First-principles data

With r²SCAN, we obtain for a Ga atom (bonded to 5 O; 3.63 Å from the defect) at interstitial H (charge -1; as H on metal; nearest metals Zn at 1.6 Å, Zn at 2.0 Å, Zn at 3.2 Å, Ga at 3.2 Å and Zn at 3.5 Å) in amorphous gallium-zinc oxide (1:1 Ga:Zn) (remark: not checked against measurements; a learned potential made the glass; usually not the lowest form at this charge; without the cell's charged background, about 0.2 eV higher per unit of positive charge; with the core hole its sign may differ) an initial-state Ga 1s binding-energy shift (relative to its element's mean in the defect-free film) of 0.14 eV and an initial-state Ga 1s binding-energy shift (relative to the same atom without the defect) of 0.08 eV.

Calculations on a Ga atom (bonded to 4 O at 1.82 to 1.90 Å) in amorphous In-Ga-Zn oxide (In:Ga:Zn = 3:2:1) (defect-free, quenched sample 3) with HSE06 on r²SCAN geometries (remark: such values missed their lab check; a learned potential made the glass) yield a quadrupole coupling C_Q of ⁷¹Ga of -21.4 MHz.

With r²SCAN on HSE06 geometries, we obtain for the point defect Cr_Hf in ordered Hf0.5Zr0.5O2 (No. 7) (polar o-phase, (001) planes stacked Hf/Zr/Hf/Zr, q = -1, spin state S = 3/2, local symmetry ~C1) a net spin on all the Cr atoms of 2.85 electrons, a net spin on all the Hf atoms of 0.01 electrons, a net spin on all the O atoms of 0.11 electrons and a net spin on all the Zr atoms of 0.03 electrons.

Calculations on a P vacancy near the interface of pseudomorphic In0.5Ga0.5P on GaAs(001) (0.7 Å into the In0.5Ga0.5P from interface 1, at a site bonded to 3 Ga + 1 In) with HSE (remark: one site in one model; one charge is only metastable; includes a wider rearrangement of the stack; not converged with the cell's size; this method missed its lab check; includes rebonding) yield a mass-weighted displacement ΔQ between the charge states (-1/-3) of 10.0 amu^½ Å.

Calculations on diffusion of the interstitial N along the coincidence interface of Si-terminated NiSi2(111) with Si-terminated 3C-SiC(111) (9:13 coincidence cell, rotation angle 13.9°, SiC strained by 2.9% and 2.9%) with RPBE (remark: the same calculation in r2SCAN missed its lab check; an idealized interface) yield a segregation energy from the same defect in bulk NiSi2 (negative if bound) of -1.83 eV.

With r²SCAN, we obtain for an unsupported 0.73-nm-thick nanosheet with (110) faces, made of tetragonal Ta2Si (ditantalum silicide) (No. 140) (7-atomic-layer slab, both surfaces Ta-terminated, unrelaxed spacing of 0.75 Å to the subsurface Si layer, T = 300 K, transport along [1-1-1]) (remark: not checked against measurements) a ballistic conductance per width of 5.35 G₀/nm, a ballistic conductance per cross-sectional area of 0.570 ×10¹⁵ S/m², a ratio to the bulk's ballistic conductance per area of 1.25 and a ratio to the bulk's conductivity (at the same constant relaxation time) of 1.29.

With r²SCAN on HSE06 geometries, we obtain for N_O–C_O in ferroelectric orthorhombic hafnium dioxide (charge 0, spin 1/2, on the O site with 4 Hf at a mean 2.18 Å and the O site with 4 Hf at a mean 2.18 Å, about C1 symmetry, nucleus: Hf with 6 O at 2.07 to 2.22 Å and 1 C at 2.37 Å, 2.37 Å from the atom with the most spin) (remark: the electron may be partly the host's own; the isotropic part lacks core polarization) an isotropic ¹⁷⁷Hf hyperfine coupling a of 64.6 MHz and an axial ¹⁷⁷Hf hyperfine coupling b (A∥ = a + 2b) of 5.36 MHz.

With HSE06 on r²SCAN geometries, we obtain for a Zn atom (bonded to 3 O and 1 H; to 4 O without the defect; 1.94 Å from the defect) at an O vacancy holding one H (charge +1; as H on metal; the missing O was bonded to 1 Ga and 2 Zn; nearest metals Ga at 1.8 Å, Zn at 1.9 Å, Zn at 2.4 Å, Zn at 3.3 Å and Zn at 3.4 Å) in amorphous gallium-zinc oxide (1:2 Ga:Zn) (remark: such values missed their lab check; a learned potential made the glass) a quadrupole coupling C_Q of ⁶⁷Zn of -28.1 MHz.

With r²SCAN+rVV10, we obtain for InMe3 adsorbed on diamond(111), with one H on each top C atom (associative (non-dissociative) adsorption at 1.14 nm⁻²) a deformation energy of the surface of 0.00 eV, a deformation energy of the adsorbate of 0.02 eV, an interaction energy of the deformed adsorbate and surface of -0.54 eV and a nonlocal dispersion term of the adsorption energy of -0.37 eV.

Calculations on an O atom (bonded to 3 In and 1 Zn; 2.69 Å from the defect) at interstitial H (charge +1; as a hydroxyl; nearest metals Ga at 2.3 Å, In at 2.5 Å, Zn at 2.5 Å, In at 2.8 Å and In at 3.4 Å) in amorphous InGaZnO4 (a-InGaZnO4) with HSE06 on r²SCAN geometries (remark: such values missed their lab check; a learned potential made the glass; includes a lasting rearrangement of the glass) yield a quadrupole coupling C_Q of ¹⁷O of 3.12 MHz.

Calculations on an O atom (bonded to 4 Ga; 3.84 Å from the defect) at an O vacancy (charge +2; the missing O was bonded to 3 Ga; nearest metals Ga at 1.6 Å, Ga at 2.1 Å, Ga at 2.2 Å, Ga at 3.1 Å and Ga at 3.3 Å) in amorphous Ga2O3 (a-Ga2O3) with r²SCAN (remark: such values missed their lab check; a learned potential made the glass; includes a lasting rearrangement of the glass; the sign means little, as η is near 1) yield a quadrupole coupling C_Q of ¹⁷O of -3.16 MHz and a field-gradient asymmetry η of 0.96.

With TASK on r²SCAN geometries, we obtain for substitutionally In-doped MgZnO2 (Pmc21), In_Zn on 3.12% of the Zn sites, 6.6×10²⁰ cm⁻³ (neutral dopants arranged periodically in an ordered alloy, fixed undoped r2SCAN cell, without spin-orbit interaction) (remark: not checked against measurements) a shift on doping of the lowest level into which the valence band edge splits of -0.060 eV, a spectral weight of the lowest level into which the valence band edge splits of 33 %, a shift on doping of the second-lowest level into which the valence band edge splits of 0.009 eV and a spectral weight of the second-lowest level into which the valence band edge splits of 62 %.